Calculations on the lithium copper manganese telluride LiCuMn3Te4 (Pna21, orthorhombic) with r²SCAN yield a net magnetization of 0.0 μB per atom.

With optB86b-vdW, we obtain for CuTe2F (P21/c, monoclinic) an E_f of -0.6 eV per atom.

Calculations on the Co-Rh-Bi compound CoRhBi2 (Pmm2, orthorhombic) (double counting: fixed, bands: r2scan, kelvin: 600) with r2SCAN+DMFT at 600 K with a fixed double counting, paramagnetic yield an E_g (DMFT, paramagnetic) of 0.0 eV, a largest persistent on-site moment along one axis in the paramagnetic DMFT solution of 0.70 μ_B and a max. local √⟨m_z²⟩ (DMFT) of 1.57 μ_B.

With r²SCAN, we obtain for TiV5Ga2 (R3m) a bulk modulus of 141 GPa.

With r2SCAN+U, we obtain for NaCo2O4 (I41/amd) a shear modulus μ of 48 GPa and an elastic modulus of 131 GPa.

Calculations on Ti3Sb2S8 (R-3m, rhombohedral) with HSE06+D3 yield a calculated bandgap energy of 0.9 eV.

With r²SCAN, we obtain for the (11-21) face of La-Co-Ni-Ir compound LaCoNiIr3 (P-6m2, hexagonal) a vacuum work function of 4.3 eV.

Calculations on HfSbSiSe6 (Cm, monoclinic) with r2SCAN+rVV10 yield a net magnetization of 0.0 μB per atom.

Calculations on B2SeS2 (P-4m2, tetragonal) with r2SCAN+rVV10 yield a V/N of 17 Å3/atom.

With r²SCAN, we obtain for the barium iron cobalt arsenide BaFeCoAs2 (I-4m2, tetragonal) a V/N of 21 Å3/atom.

Calculations on Co3ZnGa3 (Pmmm) with r²SCAN yield a density of 8.30 g cm⁻³, a formation energy with respect to competing phases of 19 meV atom⁻¹, a crystal binding energy relative to isolated atoms of 3.60 eV per atom and a density of states at the Fermi level of 0.25 per eV per atom.

Calculations on the Ni-Pd-Cu compound Ni2Pd4Cu3 (I4/mmm, tetragonal) with r²SCAN yield a shear modulus μ of 51 GPa and an elastic modulus of 139 GPa.